crystal, symmetry, case, theory, result
orthorhombic CoMoTeO6, P21212, -, r2SCAN+U+rVV10, net magnetic moment μ 0.00 μB/atom
Ti5Si3, P63/mcm, (0001) surface, r²SCAN, γ_surf 2.15 J/m²
KGaSiTe4, P4/nbm, -, "r2SCAN+rVV10, with faces that a learned potential relaxed and DFT didn't", energy of formation of a 5 nm nanocrystal based on surface slabs optimised with an ML potential instead of DFT -0.438 eV atom⁻¹
orthorhombic Rb3TaTe4, Pnma, -, r2SCAN+rVV10, mean surface energy of the equilibrium morphology 0.25 J/m²; dominant facet family's share of the equilibrium crystal shape (ECS) area 34 %; equilibrium morphology flatness 1.02; elongation of the equilibrium crystal shape 1.08; sphericity Ψ of the equilibrium particle shape 0.95; nanoparticle formation energy (size 5 nm) -0.896 eV atom⁻¹
monoclinic PbCu16Cd8Si7Te8S24, Cm, (110) surface plane, r²SCAN, γ_surf 0.42 J/m²
orthorhombic Y5InAs4, Cmcm, -, r²SCAN, compression modulus 76 GPa
tetragonal Nb38WO40, P4, -, r²SCAN, cell volume per atom 12.4 Å³/atom
cubic perovskite RbMgF3, Pm-3m, -, r²SCAN, cell volume per atom 13.4 Å³/atom